Computed values

tetragonal yttrium titanium iridium phosphide (Y2TiIr4P3) in P-4m2 by r2SCAN meta-GGA -> plasma energy ħω_p 2.10 eV, v_F,rms 2.21 ×10⁵ m/s, ρ_0λ product 26.5 ×10⁻¹⁶ Ω m², smallest intraband plasma frequency 1.99 eV, maximum plasma frequency 2.15 eV, resistivity–mean free path product along the best axis 26.3 ×10⁻¹⁶ Ω m²
tetragonal intermetallic Mg2RhPd in P4/mmm by r2SCAN meta-GGA -> plasma energy ħω_p 5.56 eV, v_F,rms 8.37 ×10⁵ m/s, ρ_0λ product 14.4 ×10⁻¹⁶ Ω m², smallest intraband plasma frequency 5.50 eV, maximum plasma frequency 5.58 eV, resistivity–mean free path product along the best axis 14.3 ×10⁻¹⁶ Ω m²
Y3Ni7B2 in P63/mmc by r2SCAN meta-GGA -> plasma energy ħω_p 2.52 eV, v_F,rms 2.50 ×10⁵ m/s, ρ_0λ product 21.1 ×10⁻¹⁶ Ω m², smallest intraband plasma frequency 2.38 eV, maximum plasma frequency 2.77 eV, resistivity–mean free path product along the best axis 19.7 ×10⁻¹⁶ Ω m²
tetragonal intermetallic Pd4Pt5Sn4 in I4/m by r2SCAN meta-GGA -> plasma energy ħω_p 3.73 eV, v_F,rms 4.79 ×10⁵ m/s, ρ_0λ product 18.1 ×10⁻¹⁶ Ω m², smallest intraband plasma frequency 3.59 eV, maximum plasma frequency 3.99 eV, resistivity–mean free path product along the best axis 15.1 ×10⁻¹⁶ Ω m²
rhombohedral intermetallic Sr3CaIr8 in R3m by r2SCAN meta-GGA -> plasma energy ħω_p 3.33 eV, v_F,rms 3.54 ×10⁵ m/s, ρ_0λ product 18.2 ×10⁻¹⁶ Ω m², smallest intraband plasma frequency 3.02 eV, maximum plasma frequency 3.48 eV, resistivity–mean free path product along the best axis 17.0 ×10⁻¹⁶ Ω m²
MgRhAuIn in P4mm by r2SCAN meta-GGA -> plasma energy ħω_p 5.75 eV, v_F,rms 7.97 ×10⁵ m/s, ρ_0λ product 12.5 ×10⁻¹⁶ Ω m², smallest intraband plasma frequency 5.37 eV, maximum plasma frequency 6.44 eV, resistivity–mean free path product along the best axis 9.64 ×10⁻¹⁶ Ω m²
tetragonal intermetallic InGaSn5 in P4/mmm by r2SCAN meta-GGA -> plasma energy ħω_p 7.43 eV, v_F,rms 11.0 ×10⁵ m/s, ρ_0λ product 10.5 ×10⁻¹⁶ Ω m², smallest intraband plasma frequency 7.23 eV, maximum plasma frequency 7.81 eV, resistivity–mean free path product along the best axis 9.47 ×10⁻¹⁶ Ω m²
rhombohedral Cu2Cr3AsS8 in R-3m by r2SCAN meta-GGA -> plasma energy ħω_p 1.81 eV, v_F,rms 2.32 ×10⁵ m/s, ρ_0λ product 38.9 ×10⁻¹⁶ Ω m², smallest intraband plasma frequency 1.57 eV, maximum plasma frequency 2.22 eV, resistivity–mean free path product along the best axis 28.3 ×10⁻¹⁶ Ω m²
Ag4GeSb3Te8 in R-3m by r²SCAN+rVV10 -> plasma energy ħω_p 3.51 eV, v_F,rms 6.81 ×10⁵ m/s, ρ_0λ product 28.2 ×10⁻¹⁶ Ω m², smallest intraband plasma frequency 3.29 eV, maximum plasma frequency 3.61 eV, resistivity–mean free path product along the best axis 26.9 ×10⁻¹⁶ Ω m²
Sc4GeSbSe2 in P2/m by r2SCAN meta-GGA -> plasma energy ħω_p 3.59 eV, v_F,rms 6.32 ×10⁵ m/s, ρ_0λ product 24.3 ×10⁻¹⁶ Ω m², smallest intraband plasma frequency 3.47 eV, maximum plasma frequency 3.72 eV, resistivity–mean free path product along the best axis 23.0 ×10⁻¹⁶ Ω m²
orthorhombic intermetallic Mg3Zn13 in Amm2 by r2SCAN meta-GGA -> plasma energy ħω_p 8.29 eV, v_F,rms 11.7 ×10⁵ m/s, ρ_0λ product 8.84 ×10⁻¹⁶ Ω m², smallest intraband plasma frequency 8.27 eV, maximum plasma frequency 8.32 eV, resistivity–mean free path product along the best axis 8.73 ×10⁻¹⁶ Ω m²
Ag2(O2)F3 in P-1 by r2SCAN meta-GGA -> plasma energy ħω_p 0.58 eV, v_F,rms 1.80 ×10⁵ m/s, ρ_0λ product 279 ×10⁻¹⁶ Ω m², smallest intraband plasma frequency 0.13 eV, maximum plasma frequency 0.95 eV, resistivity–mean free path product along the best axis 112 ×10⁻¹⁶ Ω m²
hexagonal magnesium niobium boride (MgNbB4) in P6/mmm by r2SCAN meta-GGA -> plasma energy ħω_p 5.58 eV, v_F,rms 5.89 ×10⁵ m/s, ρ_0λ product 10.2 ×10⁻¹⁶ Ω m², smallest intraband plasma frequency 4.77 eV, maximum plasma frequency 5.95 eV, resistivity–mean free path product along the best axis 9.02 ×10⁻¹⁶ Ω m²
orthorhombic intermetallic LaYIr2Al in Imm2 by r2SCAN meta-GGA -> plasma energy ħω_p 2.73 eV, v_F,rms 3.59 ×10⁵ m/s, ρ_0λ product 27.5 ×10⁻¹⁶ Ω m², smallest intraband plasma frequency 1.80 eV, maximum plasma frequency 3.98 eV, resistivity–mean free path product along the best axis 15.5 ×10⁻¹⁶ Ω m²
MgIrGe2 in Cmcm by r2SCAN meta-GGA -> plasma energy ħω_p 4.18 eV, v_F,rms 6.59 ×10⁵ m/s, ρ_0λ product 20.3 ×10⁻¹⁶ Ω m², smallest intraband plasma frequency 3.72 eV, maximum plasma frequency 4.70 eV, resistivity–mean free path product along the best axis 17.0 ×10⁻¹⁶ Ω m²
Y6CoZn in I4/mmm by r2SCAN meta-GGA -> plasma energy ħω_p 1.73 eV, v_F,rms 1.95 ×10⁵ m/s, ρ_0λ product 34.4 ×10⁻¹⁶ Ω m², smallest intraband plasma frequency 1.27 eV, maximum plasma frequency 1.92 eV, resistivity–mean free path product along the best axis 28.8 ×10⁻¹⁶ Ω m²